DFT results

| Crystal | System | Functional | Remark | Reactive adsorption energy from the gas (negative if exothermic) [eV] |
|---|---|---|---|---|
| O2 on GaN(0001) with one in four top Ga atoms left bare and the other three H-capped | coverage 0.95 per nm², reacted: O2H (with H from the surface, on Ga) | r2SCAN+rVV10 | not checked against measurements; the slab has an unscreened polarization field; other products may be lower | -2.35 |